Computed values

1. InAl₂PAs₂ (I4̄m2, no. 119), -0.75% biaxial strain in the (001) plane: PET-OMat-S (machine-learned potential) directionally averaged lattice thermal conductivity κ_L at 300 K 17.19 W/m-K, in-plane (⊥ c) lattice thermal conductivity at 300 K 19.95 W/m-K, κ_l,avg (300 K, no isotope scattering) 17.22 W/m-K